Calculated properties

Q: What does rev-vdW-DF2 give for an ordered monolayer of the aminosilane C11H19NSi (O-H* + R-SiMe2(NMe2) → O-SiMe2R* + HNMe2, R = benzyl) on α-quartz SiO2(0001) with 9.7 geminal silanols per nm² (1.95 molecules per nm², 2 per cell) (remark: this kind of calculation missed its lab check; such tilts were far too large)?
A: The avg. tail tilt vs. surface normal is 25.5 °.

Task: estimate the rev-vdW-DF2 result for an ordered monolayer of the sulfonic acid C12H26O3S (R-SO3H → RSO3* + H*, R = dodecyl, H* on a surface anion) on uncoated rutile-phase GeO2(110) (3.74 molecules per nm², 2 per cell) (remark: this kind of calculation missed its lab check; sensitive to the slab's thickness; such tilts were far too large).
Answer: avg. tail tilt vs. surface normal 49 °

Q: What does rev-vdW-DF2 give for an ordered monolayer of the carboxylic acid C8H8O2 (R-COOH → RCOO* + H*, R = benzyl, H* on a surface anion) on bare rutile SnO2(110) (4.66 molecules per nm², 2 per cell) (remark: this kind of calculation missed its lab check; sensitive to the slab's thickness; such tilts were far too large; not every molecule is bonded to the surface; protons moved, so the layer isn't quite the equation's product)?
A: The avg. tail tilt vs. surface normal is 45 °.

Task: estimate the rev-vdW-DF2 result for an ordered monolayer of the carboxylic acid C7H5F9O2 (R-COOH → RCOO* + H*, R = 1H,1H,2H,2H-perfluorohexyl, H* on a surface anion) on bare monoclinic ZrO2(-111) (3.38 molecules per nm², 3 per cell) (remark: this kind of calculation missed its lab check; such tilts were far too large).
Answer: avg. tail tilt vs. surface normal 37.7 °

Q: What does rev-vdW-DF2 give for an ordered monolayer of the phosphonic acid C12H27O3P (R-PO(OH)2 → RPO3H* + H*, R = dodecyl, H* on a surface anion) on unfunctionalized RuO2(110) (5.1 molecules per nm², 2 per cell) (remark: this kind of calculation missed its lab check; r2SCAN+rVV10's magnetism here may be an artefact; such tilts were far too large; not every molecule is bonded to the surface; protons moved, so the layer isn't quite the equation's product; without spin, though the layer may be magnetic)?
A: The avg. tail tilt vs. surface normal is 25 °.

Task: estimate the rev-vdW-DF2 result for an ordered monolayer of the phosphonic acid C7H9O3P (R-PO(OH)2 → RPO3H* + ½ H2, R = benzyl) on unmodified tantalum (110) (5.21 molecules per nm², 2 per cell) (remark: this kind of calculation missed its lab check; such tilts were far too large).
Answer: avg. tail tilt vs. surface normal 21.5 °

Task: estimate the rev-vdW-DF2 result for an ordered monolayer of the alkyne C8H6 (R-C≡CH → RCC* + ½ H2, R = phenyl) on bare Ni(111) (3.85 molecules per nm², 2 per cell) (remark: this kind of calculation missed its lab check; such tilts were far too large).
Answer: avg. tail tilt vs. surface normal 24.5 °

Q: What does rev-vdW-DF2 give for an ordered monolayer of the phosphonic acid C12H24F3O3P (R-PO(OH)2 → RPO3H* + H*, R = 12,12,12-trifluorododecyl, H* on a surface anion) on uncoated rutile-phase TiO2(110) (3.92 molecules per nm², 3 per cell) (remark: this kind of calculation missed its lab check; sensitive to the slab's thickness; such tilts were far too large; not every molecule is bonded to the surface; protons moved, so the layer isn't quite the equation's product)?
A: The avg. tail tilt vs. surface normal is 41.3 °.